Crystal & Symmetry & Method & Shortest Te–X distance (X in the first shell) [Å] & Maximum distance from Te to its first-shell neighbors [Å] \\
\hline
W3MoTe8 & Pm & PBE+D3(BJ) & 2.706 & 2.816 \\